freestanding (001)-oriented HfO₂ thin film 6 cation layers thick, cut from the ferroelectric orthorhombic Pca2_1 phase, polar axis c, in-plane lattice relaxed, with areas as cut, with 1 × (OH⁻ added on the positive face and H⁺ added on the negative face) per 26 Å² cell by r2SCAN on r2SCAN+rVV10 geometries (remark: not checked against measurements; sensitive to the arrangement of H) → vacuum level (VL) offset of the +P face with respect to the −P face 0.11 eV